DFT results

Within r2SCAN+rVV10 with HSE06 band edges, Pm-3m BaMoO3(100) on Fd-3m Si(100) (remark: this method failed a lab check: a barrier's change between two metals on one substrate) is found to have a ΦBn of 0.940 eV and a ΦBp of 0.176 eV.

Within r2SCAN+rVV10 with HSE06 band edges, Pbcn FeAl3Si2(110) on F-43m CuI(110), fit 2 (remark: this method failed a lab check: a barrier's change between two metals on one substrate) is found to have a ΦBn of 2.03 eV and a ΦBp of 0.524 eV.

a Mg(0001) contact to 1L antimonene was studied in r2SCAN+rVV10 with HSE06 band edges (remark: this method failed a lab check: a barrier's change between two contacts, against spectra), where its ΦBn equals 0.684 eV and its ΦBp equals 0.785 eV.

a Pt(111) contact to 1L PtTe2 was studied in r2SCAN+rVV10 with HSE06 band edges (remark: this method failed a lab check: a barrier's change between two contacts, against spectra), where its ΦBn equals 0.994 eV and its ΦBp equals -0.343 eV.

a hexagonal LaZn5(10-10) contact on orthorhombic ZnGeN2(120) was studied in r2SCAN+rVV10 with HSE06 band edges (remark: this method failed a lab check: a barrier's change between two metals on one substrate), where its ΦBn equals 1.03 eV and its ΦBp equals 2.23 eV.

Within r2SCAN+rVV10 with HSE06 band edges, a La(001)/LiYF4(112) stack is found to have a ΦBn of 2.53 eV.

Within r2SCAN with HSE06 band edges, Sb on InGaP2(110) (remark: this method failed a lab check: a barrier's change between two contacts on one III–V crystal; this method failed a lab check: a barrier's change between two nitrides or other such compounds on Si or Ge) is found to have a ΦBn of 0.842 eV and a ΦBp of 0.891 eV.

Within r2SCAN+rVV10 with HSE06 band edges, a Ni(001)/rutile-structured GeO2(110) stack is found to have a ΦBn of 1.25 eV.

Within r2SCAN+rVV10 with HSE06 band edges, an orthorhombic W2C(010) contact on cubic Si(110) (remark: this method failed a lab check: a barrier's change between two metals on one substrate) is found to have a ΦBn of 0.759 eV and a ΦBp of 0.357 eV.

Within r2SCAN+rVV10 with HSE06 band edges, a bcc Mo(110) contact on tetragonal ScVO4(110) (remark: this method failed a lab check: a barrier's change between two metals on one substrate) is found to have a ΦBn of 0.484 eV and a ΦBp of 3.66 eV.

Within r2SCAN+rVV10 with HSE06 band edges, an orthorhombic ZrGe2(010) contact on rock-salt MgO(100) (remark: this method failed a lab check: a barrier's change between two metals on one substrate) is found to have a ΦBn of 2.52 eV and a ΦBp of 4.17 eV.

Al(111) on YAlO3(001) (orthorhombic perovskite structure) was studied in r2SCAN+rVV10 with HSE06 band edges, where its ΦBn equals 2.82 eV.

Within r2SCAN+rVV10 with HSE06 band edges, Fm-3m Au(111) on F-43m BeSe(110) (remark: this method failed a lab check: a barrier's change between two metals on one substrate) is found to have a ΦBn of 1.85 eV and a ΦBp of 1.49 eV.

a TiS2 contact to 1L TiS3 was studied in r2SCAN+rVV10 with HSE06 band edges (remark: this method failed a lab check: a barrier's change between two contacts, against spectra), where its ΦBn equals 0.888 eV and its ΦBp equals 0.227 eV.

Within r2SCAN+rVV10 with HSE06 band edges, a fcc Pt(111) contact on rhombohedral Ga2O3(0001) (remark: this method failed a lab check: a barrier's change between two metals on one substrate) is found to have a ΦBn of 1.87 eV and a ΦBp of 2.77 eV. As measured, Pt on Ga2O3 (β) has a Schottky barrier for electrons of 1.15 eV (1e+16 carriers per cm³, n-type, ideality factor 1.0, I-V and C-V).

a fcc Al(100) contact on rhombohedral ZrCl2(0001), coincidence cell 2 was studied in r2SCAN+rVV10 with HSE06 band edges (remark: this method failed a lab check: a barrier's change between two metals on one substrate), where its ΦBn equals 1.14 eV and its ΦBp equals 0.226 eV.